According to LAK on r2SCAN geometries, an O atom (bonded to 2 In and 2 Ga; 3.36 Å from the defect) at an O vacancy holding two H (charge +2; as one H on metal and a hydroxyl; the missing O was bonded to 2 In and 2 Ga; nearest metals Ga at 1.9 Å, In at 2.2 Å, In at 2.3 Å, Ga at 3.3 Å and Ga at 3.5 Å) in a-In-Ga-O (cation ratio In:Ga = 2:1) (remark: such values missed their lab check; a learned potential made the glass) has a quadrupole coupling C_Q of ¹⁷O of -3.34 MHz.
According to r2SCAN with HSE06 band edges, a Rh substitutional on B in c-BP has a highest stable charge of 2 e.
At the r2SCAN+rVV10 level, the band of the Si-O stretch of O bonded to three Hf and Si (mixed with the bend of OH bonded to two Hf; 2 modes per cell) at the reacting site after the step O-H* + Si2Cl6 → O-Si(SiCl3)Cl2* + HCl (SiCl3 = trichlorosilyl) on hydroxylated m-HfO2(-111) (2.3 terminal OH and 2.3 μ-OH per nm²) (1.3 nm² cell) (remark: the product may have lower forms) shows a mean length of the stretching bonds of 1.761 Å, a Cartesian force constant between the bond's two atoms (along the bond) of 8.9 eV/Å² and a share of the named motion in the band of 28 %.
At the ωB97X-D3(BJ) level, the gas-phase ligand exchange Ni(CH2CHCH2)Cp + SiF4 → NiCpF + SiF3CH2CHCH2 (remark: spin-contaminated) shows a transition-state entropy at 298 K and 1 bar (relative to the separated reactants, singlet path, step 1 of 2) of -169.0 J/(mol K) and a zero-point contribution to the transition-state enthalpy (relative to the separated reactants, singlet path, step 1 of 2) of 0.9 kJ/mol.
At the r2SCAN molecular dynamics level, a recoiling N atom in BN in F-43m (bonded to 4 B, 184-atom cell at 0 K, kicked about 3° off [-1-1-1], 3° from pointing at a bonded neighbour, on a line that passes 0.1 Å from the B atom 1.6 Å ahead) shows a greatest kinetic energy of any other atom (after a recoil of 88.7 eV) of 66.1 eV, a greatest kinetic energy of any other atom (after a recoil of 97.2 eV) of 73.4 eV and a greatest kinetic energy of any other atom (after a recoil of 106 eV) of 81.1 eV.
At the DD-r2SCAN + one-dimensional multiphonon theory with HSE06 coupling level, a Ru substitutional on In in cubic InP in F-43m (net spin 0 μB at charge +1 and 1 μB at charge 0) (remark: from an extrapolated curve; other routes probably dominate; such values missed their lab check badly, and real capture can be far faster) shows a direct multiphonon capture cross-section at 300 K (electron capture at charge +1) of 3.1e-19 cm².
At the HSE06-D3(BJ)//r2SCAN+rVV10 level, the reaction Hf* + 4 F* + 2 Hdmae(g) → Hf vacancy + HfF2(dmae)2(g) + 2 HF(g) (dmae = 2-dimethylaminoethoxide) at a top Hf atom (originally bonded to 6 F) on HfF4(100) (1.52 nm² cell) (remark: r2SCAN+rVV10 missed its lab check on which materials etch) shows an overall reaction energy per atom removed of 2.95 eV.
At the HSE06 level, a Ga vacancy near the interface of Al2O3 on Ga-terminated GaAs(001) (6.1 Å into the GaAs from interface 1, the upper cation-terminated (001) face of GaAs against Al2O3, at a site bonded to 4 As) (remark: one site in one model; the defect moves or rebonds away from this site; this method missed its lab check) shows an isotropic Ga-69 hyperfine coupling of the atom with the most spin (charge state 0) of 1937.5 MHz.